Relaxed structures from a DFT study of these cases:
- a Se vacancy with added O near the interface of amorphous Al2O3 on monolayer WSe2
- a Se vacancy near the interface of amorphous Al2O3 on monolayer WSe2

They can include metastable forms and reference structures, such as a clean host or a free molecule. Learned potentials proposed many of the starting structures, and made any amorphous part.

A periodic cell (Al64H8O101Se31W16), relaxed in r2SCAN+rVV10:
220
Lattice="13.1978 0 0 0 11.4296 0 0 0 19.3007" pbc="T T T"
Se 3.865 6.155 1.735
Se 2.185 9.029 1.75
Se 0.503 0.446 1.808
Se 7.219 0.449 1.845
Se 3.873 0.459 1.764
Se 10.448 0.485 1.806
Se 2.192 3.309 1.759
Se 5.546 3.296 1.788
Se 0.517 6.174 1.786
Se 7.196 6.162 1.777
Se 10.461 6.19 1.835
Se 5.523 9.041 1.755
Se 8.823 9.087 1.825
Se 12.089 9.091 1.823
Se 8.847 3.296 1.875
Se 12.032 3.322 1.889
W 3.857 2.366 3.432
W 2.206 5.223 3.416
W 5.517 5.222 3.428
W 0.547 8.089 3.446
W 3.857 8.064 3.395
W 7.158 8.077 3.435
W 2.209 10.939 3.419
W 0.555 2.37 3.457
W 7.177 2.359 3.505
W 8.825 5.227 3.495
W 12.099 5.237 3.508
W 10.461 8.098 3.48
W 5.517 10.932 3.451
W 8.89 10.979 3.532
W 12.027 10.992 3.512
W 10.449 2.279 3.561
O 10.453 0.466 4.867
Se 7.171 0.445 5.15
Se 0.565 0.473 5.082
Se 3.851 0.466 5.1
Se 2.218 3.335 5.102
Se 5.487 3.328 5.117
Se 0.583 6.178 5.124
Se 3.854 6.171 5.076
Se 7.145 6.18 5.11
Se 2.231 9.035 5.061
Se 5.479 9.009 5.078
Se 8.794 9.012 5.121
Se 12.099 9.063 5.14
Se 8.812 3.317 5.191
Se 12.123 3.295 5.169
Se 10.467 6.199 5.158
Al 10.448 0.47 6.922
H 1.38 8.462 7.174
H 1.593 0.141 7.329
O 9.697 10.37 7.542
O 12.105 0.7 7.563
H 9.5 6.605 7.709
O 9.11 1.267 7.761
H 7.45 8.581 7.788
O 6.972 9.429 7.826
O 1.412 10.747 7.816
O 1.314 2.117 7.86
O 9.423 5.694 8.002
O 4.185 7.573 8.04
O 1.28 7.891 7.953
O 6.81 6.203 8.129
O 7.1 3.478 8.19
O 11.991 6.259 8.223
Al 8.059 11 8.239
O 6.621 0.534 8.29
O 4.261 1.99 8.322
O 11.768 3.53 8.255
O 12.086 9.198 8.262
Al 12.846 2.243 8.386
O 4.35 4.753 8.424
Al 5.287 8.997 8.448
O 4.205 10.376 8.548
Al 5.394 3.342 8.611
Al 12.908 10.76 8.638
Al 12.801 7.641 8.67
Al 7.921 5.048 8.773
Al 10.95 4.963 8.775
Al 5.039 0.482 8.944
Al 8.373 2.408 8.862
Al 5.294 6.359 8.859
Al 2.579 2.068 9.005
Al 2.679 7.477 8.951
Al 10.526 9.782 9.022
Al 2.411 10.387 9.346
O 9.361 3.793 9.402
O 2.183 5.977 9.691
O 5.839 8.05 9.798
O 9.907 8.376 9.826
O 11.492 11.078 9.787
O 2.74 0.575 9.992
Al 3.451 4.746 10.014
O 0.738 10.174 10.017
O 8.598 10.588 9.952
O 13.121 1.833 10.157
O 2.887 8.763 10.163
O 2.428 3.292 10.308
O 7.886 1.779 10.429
O 5.446 3.343 10.409
O 0.014 7.535 10.437
O 7.618 5.07 10.603
O 10.677 5.603 10.597
O 4.806 5.865 10.558
O 5.155 0.68 10.687
Al 0.954 6.096 11.041
Al 8.661 9.063 11.05
Al 11.972 0.794 11.115
Al 9.272 4.495 11.124
O 0.049 4.556 11.218
Al 10.783 7.366 11.226
Al 8.676 0.386 11.339
Al 6.296 1.896 11.339
Al 0.863 2.888 11.446
Al 13.174 9.34 11.376
Al 5.99 4.783 11.477
Al 5.818 7.864 11.496
Al 3.571 0.69 11.631
O 10.292 1.044 11.673
O 11.496 8.937 11.791
O 9.122 7.53 11.875
Al 3.005 8.74 11.948
O 6.99 9.103 11.912
O 10.454 3.561 12.101
Al 11.726 4.813 12.153
O 2.067 6.274 12.349
O 3.642 10.426 12.346
O 12.664 10.939 12.271
O 7.179 0.568 12.42
O 9.147 10.19 12.427
O 1.899 1.058 12.517
O 6.647 3.334 12.548
O 6.473 6.477 12.514
O 1.33 8.941 12.515
O 12.623 1.97 12.606
O 11.688 6.552 12.637
O 4.418 7.886 12.575
O 4.288 1.976 12.753
O 1.81 3.543 12.988
O 4.583 4.829 12.951
O 8.781 5.196 13.08
Al 8.146 6.822 13.068
Al 10.898 10.109 13.083
Al 10.628 2.031 13.214
Al 0.362 0.605 13.455
Al 7.491 9.758 13.528
Al 2.659 5.191 13.618
Al 5.05 6.527 13.71
Al 2.763 2.04 13.839
O 8.781 2.315 13.772
Al 5.219 3.254 13.818
Al 7.951 3.851 13.772
O 12.235 4.376 13.805
Al 7.548 1.105 14.037
O 10.861 0.188 14.056
Al 3.997 10.467 14.074
Al 0.513 3.638 14.305
Al 11.849 7.177 14.263
O 7.954 8.125 14.258
Al 1.223 9.081 14.255
O 11.021 8.795 14.385
O 5.641 10.072 14.54
O 3.606 6.276 14.733
O 0.545 10.655 14.7
O 7.999 10.996 14.719
O 3.376 0.54 14.82
O 6.174 1.879 14.844
O 0.993 1.969 14.827
O 6.594 4.383 14.778
O 2.93 9.193 14.796
O 3.697 3.292 14.885
O 0.265 7.751 14.916
O 11.049 2.428 14.963
O 1.441 5.003 14.963
Al 11.271 4.169 15.33
O 5.9 7.035 15.348
O 11.18 6.063 15.477
Al 10.715 0.769 15.736
O 9.529 4.288 15.994
Al 7.625 7.733 16.008
Al 10.629 9.045 16.122
O 12.857 3.715 16.245
Al 4.45 6.523 16.244
Al 5.833 10.254 16.317
O 9.049 1.314 16.429
Al 6.682 4.796 16.475
O 9.456 7.812 16.492
O 9.989 10.58 16.52
Al 0.268 10.689 16.525
Al 8.305 11.033 16.481
Al 3.287 0.616 16.587
O 12.321 0.649 16.558
Al 6.146 1.869 16.621
Al 0.374 1.978 16.641
Al 3.682 3.58 16.639
Al 3.097 9.058 16.609
Al 0.953 4.927 16.652
Al 9.724 6.044 16.67
Al 0.257 7.915 16.74
O 7.241 9.318 16.735
O 7.816 6.081 16.811
O 4.905 4.894 16.909
O 12.221 9.177 16.888
O 4.143 10.48 16.911
O 6.66 0.257 17.013
Al 9.04 2.933 17.046
O 1.418 9.28 16.981
O 1.591 0.611 17.052
O 4.399 1.975 17.099
O 7.207 3.208 17.197
O 2.09 3.728 17.291
O 3.812 7.686 17.283
O 0.479 6.38 17.439
O 10.538 5.653 18.185
H 11.451 5.961 18.24
O 10.254 2.974 18.316
O 12.965 2.283 18.439
H 11.981 2.488 18.439
H 10.449 3.93 18.475
H 0.217 2.979 18.936

A periodic cell (Al64H8O101Se31W16, charge -2), relaxed in r2SCAN+rVV10:
220
Lattice="13.1978 0 0 0 11.4296 0 0 0 19.3007" pbc="T T T"
Se 3.84 0.434 1.416
Se 10.392 0.452 1.414
Se 0.516 0.372 1.649
Se 7.086 0.418 1.634
Se 2.15 3.281 1.629
Se 8.751 3.293 1.647
Se 0.471 6.104 1.61
Se 7.11 6.146 1.615
Se 3.786 6.152 1.606
Se 5.437 9.016 1.63
Se 8.733 9.021 1.596
Se 12.037 9.004 1.613
Se 5.417 3.282 1.658
Se 12.001 3.314 1.702
Se 10.397 6.155 1.727
Se 2.098 9.034 1.675
W 11.893 10.935 3.217
W 8.863 10.957 3.216
W 3.775 2.163 3.283
W 10.374 2.211 3.261
W 0.487 2.317 3.286
W 7.108 2.333 3.292
W 2.139 5.224 3.29
W 5.448 5.241 3.289
W 8.724 5.185 3.325
W 0.405 7.967 3.297
W 3.787 8.032 3.277
W 7.12 8.052 3.28
W 10.378 8.102 3.294
W 2.354 11.043 3.277
W 5.331 10.969 3.282
W 12.07 5.193 3.356
O 10.38 0.433 4.303
Se 0.469 0.374 4.862
Se 7.151 0.405 4.905
Se 2.157 3.273 4.929
Se 5.414 3.28 4.922
Se 2.105 9.031 4.886
Se 5.43 9.016 4.925
Se 8.754 9.079 4.932
Se 11.998 9.083 4.94
Se 8.774 3.224 4.968
Se 12.01 3.195 4.965
Se 0.507 6.117 5.026
Se 3.789 6.154 4.959
Se 7.094 6.165 4.974
Se 10.384 6.18 4.964
Se 3.844 0.44 5.148
H 1.526 8.077 7.04
H 1.847 11.065 6.998
H 9.579 6.292 7.373
H 7.515 8.781 7.49
O 12.398 0.726 7.689
O 9.778 10.421 7.748
O 7.014 9.569 7.757
O 1.573 10.622 7.813
O 1.451 2.371 7.929
O 1.391 7.737 7.948
O 9.498 5.543 7.969
Al 10.698 0.539 8.096
O 4.275 7.628 8.088
O 9.178 1.282 8.217
O 6.923 6.248 8.163
O 7.104 3.527 8.319
O 12.213 9.101 8.329
Al 8.102 11.048 8.339
O 6.724 0.685 8.387
O 4.335 2.056 8.406
Al 13.025 2.305 8.447
O 11.699 3.353 8.409
O 12.072 6.129 8.382
Al 5.386 9.054 8.43
O 4.431 4.865 8.525
O 4.315 10.435 8.616
Al 13.088 10.691 8.559
Al 5.412 3.428 8.675
Al 12.94 7.513 8.686
Al 7.986 5.074 8.829
Al 10.953 4.86 8.851
Al 5.409 6.432 8.878
Al 5.131 0.552 8.989
Al 2.782 7.447 9.004
Al 10.635 9.559 9.012
Al 2.666 2.13 9.069
Al 8.254 2.43 9.095
Al 2.53 10.402 9.356
O 9.331 3.799 9.553
O 11.414 11.137 9.651
O 2.36 5.972 9.846
O 5.981 8.156 9.794
O 9.828 8.33 9.865
O 2.764 0.599 10.017
O 0.79 10.223 10.019
O 8.415 10.609 10.086
O 0.017 1.842 10.227
Al 3.659 4.734 10.19
O 2.941 8.786 10.192
O 2.525 3.307 10.425
O 0.18 7.55 10.449
O 5.323 3.511 10.52
O 4.972 6.048 10.644
O 5.16 0.744 10.736
O 7.791 1.866 10.677
O 7.641 5.145 10.678
O 10.67 5.603 10.665
Al 12.014 0.823 11.137
Al 1.053 6.092 11.099
Al 8.571 9.078 11.088
O 0.105 4.567 11.242
Al 9.255 4.515 11.251
Al 10.737 7.363 11.264
Al 8.606 0.394 11.44
Al 0.038 9.32 11.359
Al 0.958 2.912 11.48
Al 5.791 7.764 11.466
O 10.298 1.024 11.649
Al 6.194 1.931 11.569
Al 6.075 4.851 11.597
Al 3.579 0.715 11.657
O 11.514 8.959 11.706
O 9.123 7.573 11.957
Al 3.042 8.785 11.979
O 6.941 9.037 11.996
O 10.49 3.573 12.165
Al 11.767 4.83 12.154
O 12.69 10.937 12.238
O 3.662 10.463 12.393
O 1.937 1.098 12.546
O 2.058 6.308 12.473
O 1.363 8.973 12.538
O 9.124 10.196 12.467
O 7.113 0.513 12.571
O 12.613 1.949 12.646
O 6.482 6.473 12.635
O 11.722 6.584 12.639
O 4.425 7.906 12.612
O 6.659 3.4 12.658
O 4.373 1.991 12.794
O 1.851 3.559 13.041
O 4.562 4.882 13.017
O 8.798 5.228 13.132
Al 8.143 6.86 13.138
Al 10.88 10.106 13.062
Al 10.642 2.017 13.21
Al 0.383 0.608 13.468
Al 7.411 9.786 13.572
Al 2.688 5.212 13.695
O 8.793 2.305 13.751
O 12.286 4.4 13.807
Al 5.039 6.594 13.788
Al 2.809 2.065 13.885
Al 5.284 3.331 13.915
Al 8.111 3.91 14.036
O 10.863 0.18 14.052
Al 7.582 1.111 14.149
Al 4.005 10.485 14.126
Al 11.854 7.175 14.273
O 7.936 8.155 14.324
Al 1.236 9.074 14.282
Al 0.544 3.652 14.351
O 11.019 8.795 14.369
O 5.64 10.073 14.605
O 0.555 10.656 14.695
O 1.026 1.976 14.843
O 3.604 6.315 14.813
O 2.939 9.208 14.835
O 7.996 10.968 14.784
O 3.407 0.568 14.863
O 6.213 1.917 14.937
O 3.736 3.312 14.935
O 6.603 4.422 14.872
O 0.256 7.751 14.931
O 11.041 2.431 14.957
O 1.476 4.998 15.024
Al 11.279 4.161 15.294
O 11.111 6.031 15.428
O 5.871 7.1 15.426
Al 10.722 0.776 15.738
O 9.364 4.254 15.771
Al 7.594 7.765 16.053
Al 10.626 9.065 16.117
O 12.848 3.725 16.224
Al 4.436 6.551 16.326
O 8.998 1.318 16.358
Al 5.834 10.26 16.388
O 12.341 0.667 16.523
O 9.459 7.826 16.499
Al 0.273 10.705 16.531
Al 8.305 11.022 16.535
Al 3.3 0.624 16.643
Al 6.654 4.807 16.576
Al 9.658 6.051 16.587
O 10.002 10.603 16.551
Al 6.153 1.873 16.711
Al 0.425 1.995 16.663
Al 3.674 3.575 16.694
Al 0.945 4.91 16.7
Al 3.092 9.075 16.663
O 7.792 6.106 16.814
Al 0.26 7.922 16.77
O 7.246 9.332 16.811
O 12.218 9.184 16.871
O 4.144 10.49 16.947
Al 9.021 2.932 16.987
O 4.877 4.911 16.979
O 1.407 9.294 16.981
O 6.664 0.259 17.075
O 1.6 0.594 17.052
O 4.405 1.984 17.148
O 7.214 3.223 17.265
O 2.046 3.631 17.271
O 0.573 6.399 17.434
O 3.809 7.72 17.356
O 10.419 5.473 18.027
O 10.369 2.918 18.082
H 10.531 3.868 18.315
O 13.005 2.251 18.403
H 12.025 2.452 18.417
H 10.452 6 18.834
H 0.268 2.793 19.06

A periodic cell (Al64H8O101Se31W16, charge -4), relaxed in r2SCAN+rVV10:
220
Lattice="13.1978 0 0 0 11.4296 0 0 0 19.3007" pbc="T T T"
Se 0.939 0.314 1.475
Se 4.123 0.235 1.634
Se 7.299 0.28 1.554
Se 10.628 0.175 1.75
Se 5.766 3.097 1.662
Se 2.447 3.154 1.653
Se 4.083 5.94 1.699
Se 7.409 5.925 1.724
Se 0.734 5.966 1.73
Se 2.377 8.785 1.685
Se 5.722 8.755 1.698
Se 12.239 8.798 1.708
Se 10.671 5.926 1.799
Se 9.143 3.007 1.896
Se 12.235 3.095 1.879
Se 8.962 8.99 2.091
W 12.542 10.915 3.181
W 0.855 2.122 3.314
W 7.364 2.111 3.346
W 4.096 2.151 3.304
W 5.725 10.669 3.299
W 2.443 10.754 3.284
W 2.417 5.022 3.364
W 5.738 4.956 3.37
W 4.041 7.847 3.351
W 0.698 7.889 3.353
W 9.032 5.009 3.454
W 12.339 5.042 3.464
W 10.621 7.729 3.482
W 7.254 7.752 3.461
W 10.776 1.865 3.565
W 10.061 10.461 3.91
Se 7.628 0.044 4.779
Se 4.115 0.24 4.965
Se 0.84 0.291 4.979
Se 5.721 3.032 5.025
Se 2.463 3.102 4.992
Se 4.074 5.94 5.018
Se 5.624 8.821 5.035
Se 2.37 8.853 4.972
Se 12.135 9.12 4.988
Se 9.024 3.034 5.057
Se 12.421 3.041 5.09
Se 7.324 5.856 5.106
Se 0.796 6.008 5.078
Se 10.697 5.873 5.153
O 10.42 0.528 5.33
Se 8.934 8.579 5.257
H 1.486 8.212 7.045
Al 10.466 0.527 7.063
H 1.652 11.257 7.064
H 7.425 9.005 7.239
H 9.406 6.62 7.535
O 12.149 0.754 7.704
O 9.7 10.39 7.658
O 6.942 9.673 7.76
O 1.304 2.301 7.932
O 1.446 10.752 7.867
O 9.134 1.254 7.971
O 9.405 5.77 7.988
O 1.332 7.881 7.954
O 4.188 7.673 8.069
O 6.976 3.553 8.194
O 6.804 6.241 8.158
O 11.756 3.602 8.335
O 12.013 6.345 8.251
O 12.137 9.243 8.296
Al 8.09 11.104 8.253
O 6.721 0.817 8.434
O 4.236 2.084 8.371
Al 12.841 2.32 8.401
Al 5.325 9.092 8.388
O 4.295 4.896 8.5
Al 5.3 3.474 8.606
O 4.275 10.494 8.598
Al 7.911 5.059 8.709
Al 10.949 5.064 8.688
Al 12.867 7.699 8.66
Al 12.938 10.825 8.667
Al 8.11 2.339 8.838
Al 5.299 6.464 8.848
Al 5.083 0.611 8.969
Al 2.554 2.155 9.044
Al 2.701 7.523 8.996
Al 10.578 9.764 9.028
O 9.243 3.761 9.24
Al 2.443 10.467 9.354
O 2.256 6.046 9.824
O 5.901 8.187 9.764
O 9.838 8.454 9.874
O 11.488 11.056 9.861
O 2.714 0.656 10.027
O 8.403 10.677 10.028
O 0.761 10.267 10.062
O 13.081 1.901 10.211
Al 3.534 4.795 10.158
O 2.904 8.849 10.178
O 2.422 3.363 10.386
O 0.072 7.616 10.436
O 5.311 3.523 10.457
O 7.823 1.971 10.568
O 7.651 5.079 10.64
O 10.604 5.609 10.552
O 4.892 6.055 10.602
O 5.118 0.814 10.718
Al 9.27 4.349 10.9
Al 8.53 9.137 11.049
Al 11.919 0.837 11.132
Al 0.937 6.154 11.073
O 13.185 4.629 11.237
Al 10.647 7.407 11.229
Al 8.58 0.468 11.367
Al 6.218 2.015 11.435
Al 0.821 2.974 11.444
Al 5.746 7.848 11.445
Al 13.134 9.4 11.371
Al 6.034 4.896 11.51
Al 3.524 0.781 11.653
O 10.223 1.103 11.674
O 11.462 8.952 11.812
O 9.001 7.582 11.88
Al 2.98 8.859 11.959
O 6.875 9.134 11.955
O 10.322 3.634 12.121
Al 11.629 4.871 12.136
O 12.601 10.984 12.3
O 1.957 6.326 12.443
O 9.065 10.24 12.442
O 3.62 10.521 12.378
O 7.094 0.636 12.482
O 1.302 9.021 12.524
O 1.852 1.106 12.553
O 12.531 2.014 12.646
O 6.589 3.458 12.605
O 6.431 6.514 12.565
O 11.566 6.594 12.625
O 4.356 7.941 12.567
O 4.243 2.061 12.785
O 1.729 3.589 13.011
O 4.478 4.912 12.962
Al 10.818 10.143 13.081
Al 10.546 2.067 13.227
Al 8.088 6.92 13.153
Al 0.301 0.659 13.476
O 8.75 5.397 13.526
Al 7.387 9.843 13.539
Al 2.58 5.235 13.668
Al 4.96 6.604 13.722
O 8.694 2.397 13.793
O 12.138 4.424 13.792
Al 2.689 2.107 13.87
Al 5.154 3.353 13.865
Al 7.905 3.966 13.887
O 10.759 0.227 14.058
Al 7.484 1.177 14.098
Al 3.928 10.546 14.114
Al 0.409 3.68 14.321
Al 11.75 7.215 14.256
O 7.865 8.249 14.296
Al 1.158 9.122 14.263
O 10.92 8.832 14.389
O 5.563 10.14 14.58
O 0.485 10.698 14.704
O 7.922 11.055 14.749
O 0.93 2.018 14.839
O 6.454 4.412 14.846
O 3.521 6.338 14.764
O 2.866 9.255 14.809
O 3.314 0.617 14.854
O 6.095 1.933 14.888
O 3.617 3.369 14.906
O 0.171 7.8 14.899
O 10.96 2.473 14.957
O 1.355 5.032 14.985
Al 11.169 4.217 15.329
O 5.801 7.124 15.343
O 11.093 6.103 15.479
Al 10.639 0.816 15.742
O 9.429 4.305 16.005
Al 7.529 7.798 16.018
Al 10.541 9.085 16.131
O 12.757 3.761 16.216
Al 4.376 6.587 16.264
O 8.958 1.362 16.424
Al 5.754 10.303 16.361
O 12.261 0.701 16.515
Al 6.581 4.828 16.539
O 9.367 7.852 16.497
O 9.913 10.627 16.527
Al 0.194 10.741 16.529
Al 8.226 11.078 16.518
Al 3.216 0.671 16.628
Al 9.597 6.073 16.631
Al 3.019 9.116 16.634
Al 6.073 1.918 16.671
Al 0.338 2.045 16.678
Al 3.587 3.622 16.667
Al 0.853 4.944 16.671
Al 0.177 7.954 16.742
O 7.694 6.14 16.78
O 7.163 9.37 16.768
O 4.795 4.952 16.944
O 12.142 9.219 16.87
O 4.062 10.537 16.929
O 6.58 0.304 17.028
O 1.519 0.638 17.05
O 1.334 9.324 16.961
O 4.322 2.033 17.118
Al 8.975 2.966 17.088
O 7.137 3.253 17.24
O 1.955 3.663 17.239
O 3.771 7.767 17.296
O 0.529 6.442 17.41
O 10.319 5.59 18.129
O 10.291 2.945 18.233
O 12.859 2.279 18.393
H 11.861 2.458 18.405
H 10.443 3.892 18.469
H 10.501 6.185 18.861
H 0.055 2.761 19.137

A periodic cell (Al64H8O101Se31W16), relaxed in HSE06+D3(BJ):
220
Lattice="13.1978 0 0 0 11.4296 0 0 0 19.3007" pbc="T T T"
Se 10.659 0.778 1.451
Se 0.758 0.751 1.643
Se 4.059 0.765 1.635
Se 7.376 0.763 1.623
Se 2.405 3.62 1.637
Se 5.716 3.615 1.643
Se 4.062 6.456 1.623
Se 7.383 6.466 1.637
Se 2.401 9.334 1.621
Se 5.71 9.336 1.613
Se 9.012 9.357 1.613
Se 12.309 9.365 1.626
Se 9.022 3.632 1.665
Se 12.273 3.662 1.7
Se 0.737 6.479 1.668
Se 10.663 6.498 1.677
W 9.108 11.3 3.222
W 12.207 11.306 3.231
W 10.648 2.553 3.256
W 0.755 2.67 3.295
W 4.056 2.668 3.295
W 7.374 2.661 3.295
W 2.413 5.519 3.293
W 5.722 5.525 3.29
W 9.026 5.53 3.318
W 12.286 5.545 3.344
W 0.753 8.411 3.289
W 4.058 8.371 3.259
W 7.364 8.393 3.266
W 10.659 8.416 3.287
W 2.41 11.231 3.284
W 5.723 11.238 3.276
O 10.652 0.759 4.274
Se 7.432 0.744 4.917
Se 0.699 0.754 4.905
Se 4.068 0.757 4.939
Se 5.718 3.616 4.945
Se 9.047 3.562 4.95
Se 12.263 3.559 4.948
Se 0.768 6.495 4.945
Se 4.068 6.475 4.93
Se 7.366 6.497 4.943
Se 2.426 9.326 4.925
Se 5.699 9.328 4.906
Se 9.017 9.402 4.899
Se 12.278 9.426 4.924
Se 2.403 3.616 4.955
Se 10.648 6.526 4.974
H 1.363 7.455 7.045
H 1.679 11.172 7.105
H 9.509 6.267 7.445
O 12.289 0.635 7.692
H 7.418 8.548 7.771
O 6.94 9.388 7.824
O 9.687 10.325 7.795
O 1.45 10.576 7.823
O 1.366 2.26 7.923
O 9.42 5.462 7.952
O 1.294 7.629 7.995
Al 10.6 0.441 8.135
O 4.188 7.53 8.116
O 9.079 1.187 8.23
O 6.835 6.156 8.16
O 6.593 0.493 8.326
O 7.037 3.425 8.331
O 4.255 1.966 8.4
O 11.637 3.29 8.379
O 11.986 6.062 8.357
O 12.11 9.012 8.363
Al 8.004 10.924 8.385
Al 12.938 2.215 8.462
O 4.36 4.759 8.532
Al 5.282 8.961 8.496
O 4.199 10.336 8.605
Al 12.977 10.606 8.592
Al 5.344 3.325 8.707
Al 12.84 7.431 8.743
Al 10.886 4.788 8.847
Al 7.907 4.992 8.83
Al 5.329 6.333 8.9
Al 5.025 0.447 8.985
Al 2.699 7.355 9.046
Al 2.58 2.043 9.075
Al 8.223 2.373 9.118
Al 10.545 9.477 9.069
Al 2.421 10.316 9.361
O 9.277 3.739 9.553
O 11.332 11.06 9.673
O 5.881 8.042 9.832
O 2.285 5.875 9.875
O 9.738 8.237 9.899
O 2.68 0.51 10.014
O 0.698 10.12 10.028
O 8.342 10.509 10.117
O 13.123 1.76 10.232
Al 3.574 4.635 10.193
O 2.852 8.706 10.203
O 2.44 3.215 10.424
O 5.247 3.402 10.529
O 0.096 7.449 10.484
O 5.068 0.649 10.728
O 7.705 1.76 10.652
O 7.561 5.046 10.672
O 10.607 5.531 10.668
O 4.883 5.932 10.651
Al 0.981 5.996 11.131
Al 8.506 8.986 11.132
Al 11.93 0.749 11.163
O 0.029 4.476 11.267
Al 9.195 4.465 11.252
Al 10.662 7.276 11.298
Al 13.154 9.233 11.379
Al 8.528 0.306 11.454
Al 6.112 1.826 11.545
Al 0.875 2.817 11.497
Al 5.718 7.68 11.503
Al 5.984 4.763 11.585
Al 3.49 0.629 11.657
O 10.21 0.951 11.659
O 11.434 8.876 11.714
O 9.051 7.478 11.99
Al 2.966 8.701 11.992
O 6.874 8.942 12.02
O 10.404 3.498 12.169
Al 11.693 4.739 12.177
O 12.606 10.852 12.246
O 3.577 10.381 12.395
O 1.842 1.025 12.536
O 1.985 6.217 12.496
O 1.288 8.887 12.541
O 9.047 10.112 12.492
O 7.029 0.447 12.554
O 12.526 1.863 12.645
O 6.567 3.3 12.637
O 6.401 6.377 12.637
O 4.346 7.813 12.624
O 11.64 6.49 12.66
O 4.278 1.904 12.79
O 4.487 4.782 13.017
O 1.767 3.471 13.056
O 8.698 5.125 13.117
Al 10.807 10.024 13.071
Al 10.56 1.944 13.222
Al 8.059 6.763 13.156
Al 0.296 0.526 13.468
Al 7.34 9.676 13.599
Al 2.61 5.12 13.71
O 8.7 2.22 13.774
O 12.195 4.301 13.828
Al 4.965 6.482 13.794
Al 2.714 1.982 13.876
Al 5.168 3.229 13.903
Al 7.912 3.781 13.874
O 10.782 0.102 14.044
Al 7.48 1.021 14.135
Al 3.925 10.408 14.122
Al 11.786 7.094 14.285
O 7.862 8.056 14.342
Al 1.162 8.996 14.278
Al 0.462 3.57 14.364
O 10.956 8.714 14.371
O 5.555 9.99 14.603
O 0.478 10.572 14.692
O 3.309 0.486 14.848
O 0.918 1.882 14.841
O 6.527 4.327 14.843
O 3.543 6.208 14.827
O 2.86 9.13 14.827
O 7.901 10.893 14.783
O 6.116 1.831 14.916
O 3.638 3.224 14.938
O 0.192 7.673 14.929
O 10.96 2.342 14.978
O 1.389 4.921 15.029
Al 11.196 4.083 15.318
O 5.823 6.973 15.434
O 11.086 5.97 15.47
Al 10.62 0.67 15.723
O 9.397 4.206 15.906
Al 7.544 7.666 16.076
Al 10.549 8.97 16.111
O 12.794 3.626 16.239
Al 4.385 6.458 16.331
O 8.945 1.223 16.4
Al 5.753 10.184 16.377
O 12.229 0.536 16.52
Al 6.612 4.727 16.539
O 9.393 7.731 16.509
O 9.908 10.499 16.531
Al 0.184 10.596 16.513
Al 8.22 10.938 16.53
Al 3.199 0.555 16.616
Al 0.257 1.866 16.63
Al 3.018 8.993 16.64
Al 6.069 1.796 16.686
Al 3.613 3.517 16.696
Al 0.878 4.841 16.703
Al 9.636 5.959 16.653
Al 0.174 7.834 16.75
O 7.16 9.247 16.807
O 7.751 6.008 16.856
O 12.141 9.097 16.872
O 4.055 10.421 16.938
Al 8.961 2.848 16.991
O 4.842 4.824 16.977
O 1.331 9.197 16.981
O 6.581 0.183 17.068
O 1.496 0.529 17.052
O 4.318 1.903 17.14
O 7.146 3.132 17.236
O 3.735 7.639 17.336
O 2.037 3.691 17.354
O 0.365 6.299 17.448
O 10.452 5.505 18.14
O 10.232 2.889 18.189
H 11.352 5.833 18.212
H 11.807 2.381 18.343
O 12.793 2.165 18.384
H 10.405 3.846 18.363
H 0.009 2.84 18.932
